r2SCAN meta-GGA gives the point defect Mg_Zn^× in MgIrZn (space group C2/m) (36-atom cell, from the pure elements) a formation energy of 0.5 eV.
r2SCAN+rVV10 gives a (100)-oriented Sc2V3O8 surface (space group C2/m) (5.0 Å film) an ionization potential (IP) of 1.4 eV.
r2SCAN meta-GGA predicts that YbMn2Ge2 (space group I4/mmm) (remark: 4f levels left out) has a calculated band gap of 0.0 eV.
WC predicts that a (110)-oriented NbW3 surface (space group Fm-3m) (6.7 Å film) has a WF of 4.6 eV.
PET-OMat-S (machine-learned potential) predicts that a (001)-oriented FePdSb4 surface (space group P2_1/c) (9.6 Å film) has a surface energy of 0.3 J m⁻².
r2SCAN meta-GGA predicts that the point defect Pt_Ru in L12 NbRu3 (1 in 24) has a mean density of states in a window of roughly ±0.4 eV centred on EF of 1.003 states/eV per atom.
r2SCAN meta-GGA gives a (110)-oriented MgTi2Mo surface (space group P4/mmm) (9.1 Å film) a WF of 4.3 eV.
r2SCAN meta-GGA gives a (010)-oriented Sr2CaGa2Ge2 surface (space group Immm) (4.6 Å film) a mean density of states in a window of roughly ±0.2 eV centred on EF of 0.821 states/eV per atom.
PET-OMat-S (machine-learned potential) predicts that Zr3TaW8 (space group P3m1) has a vt (polycrystal) of 2.249 km s⁻¹ and a Debye temperature from elastic wave velocities of 284.7 K.
optB88-vdW predicts that Ba5Bi3 (space group P6_3/mcm) has a mean density of states in a window of roughly ±0.4 eV centred on EF of 0.476 states/eV per atom.
vdW-DF2 predicts that a (010)-oriented BaAuSbTe3 surface (space group P2_1/m) (6.7 Å film) has an ionization potential (IP) of 4.6 eV.
BEEF-vdW predicts that the point defect V_P^× in RbCd4P2As (space group R-3m) (32-atom cell) (remark: doubtful) has a total magnetization of the cell of 0.335 μ_B and a largest local magnetic moment (spin contribution) of 0.018 μ_B.
HSE06 hybrid DFT gives a (100)-oriented Ni2SeTe2 surface (space group P-1) (10.9 Å film) a calculated band gap of 0.0 eV.
HSE06 hybrid DFT gives the (100) surface of Cd5S2Se3 (space group I-4m2) (6.3 Å film) an electron affinity (EA) of 3.8 eV.
HSE06 hybrid DFT predicts that a sheet of MoVSeTe3 (space group C2/m) (4 layers) has a WF of 5.0 eV.
DFT (PBEsol) gives a (101)-oriented tetragonal AgTaO3 surface (4.8 Å film) (remark: doubtful: the cells may differ in a second way, such as a distortion that only some of them made, so their differences needn't come from the stated change) an ionization potential (IP) of 6.3 eV.